Simulation summary

Cs2BaPbBr6 (P4/mmm), on the lattice of Cs2BaPbI6 by PBE+D3 → calculated minimum vertical band gap 2.398 eV
Cu2InAlO4 (Imm2), -2% biaxial strain in the (100) plane by GGA-PBEsol → largest In–ligand distance in the first coordination shell 2.158 Å, lattice strain Δd/d_0 of the (100) planes 1.890 %
ordered Sn0.75Si0.25C (P-43m) by DFT-LDA → calculated energy gap 1.82 eV
MgZnGe2O6 (R3), -1.2% uniaxial strain along [11-20] by rigid-ion Morse (force field) → ΔE vs. the undeformed cell 1.327 meV per atom, σ_uniaxial (tensile > 0) -3.634 GPa
Nb2O5 (Pbam), -0.5% uniaxial strain along [010] by r²SCAN (remark: without LO-TO splitting) → highest-frequency Γ mode without LO–TO splitting 995 cm^-1 [lab value: unstrained Nb2O5 (H, P2/m): highest zone-centre phonon 995 cm⁻¹ (298 K)]
MoCSi (I4mm), +1.6% biaxial strain in the (001) plane, other dimensions held by GGA-PBE → density of states within about 0.2 eV of the Fermi energy 0.536 states/eV per atom, avg. Fermi velocity v_F 4.131 10⁵ m/s, ΔE vs. the undeformed cell 6.076 meV per atom, average in-plane normal stress (+ tensile, − compressive) 4.997 GPa
NbSnS4 (P2/m), on the lattice of VSnS4 by GGA-PBE → density of states within about 0.4 eV of the Fermi energy 0.346 states/eV per atom
ordered Si1.5Ge0.5C (P63mc) by TPSS → calculated energy gap 0.00 eV
ordered W0.5Mo0.5S2, nanosheet by GLLB-SC → calculated energy gap 2.48 eV
wurtzite InSb by GGA-PBEsol → formation energy -0.07 eV atom⁻¹ [lab value: InSb (F-43m): formation enthalpy -7.44 kcal/mol, or -0.161 eV/atom (298 K)]
MoSiC2 (P3m1), P3m1 order with 12% unlike pairs by GGA-PBEsol → density of states within about 0.4 eV of the Fermi energy 0.406 states/eV per atom
MoReS4 (Pm), +1% uniaxial strain along [100], other dimensions held by PBE+D3(BJ) → density of states within about 0.2 eV of the Fermi energy 0.476 states/eV per atom, ΔE vs. the undeformed cell 0.730 meV per atom, σ_uniaxial (tensile > 0) 1.549 GPa